[r2SCAN] ScMg16Al12 in No. 217: imaginary part of the interband dielectric function at 3 eV = 8.4, imaginary part of the interband dielectric function at 5 eV = 1.7
[r2SCAN] Y4RuAu3 in P4/mmm: imaginary part of the interband dielectric function at 3 eV = 7.4, imaginary part of the interband dielectric function at 5 eV = 8.3
[r2SCAN] CaGe3 in I4/mmm: imaginary part of the interband dielectric function at 3 eV = 14, imaginary part of the interband dielectric function at 5 eV = 5.9
[r2SCAN] CaTaIr2 in No. 123: imaginary part of the interband dielectric function at 0.5 eV = 32, imaginary part of the interband dielectric function at 0.75 eV = 30, imaginary part of the interband dielectric function at 1 eV = 27, imaginary part of the interband dielectric function at 1.25 eV = 27, imaginary part of the interband dielectric function at 1.5 eV = 31, imaginary part of the interband dielectric function at 2 eV = 15